First-principles data

At the r2SCAN+rVV10 level, K3LuI6 in R3, no. 146 shows a formation energy per atom of -1.61 eV atom⁻¹.
According to r2SCAN+rVV10, the (100) surface plane of niobium dioxide bromide (NbO2Br) in Pnma, no. 62 has an IE (semilocal DFT) of 7.41 eV and an E_vac − E_CBM (semilocal DFT) of 5.43 eV.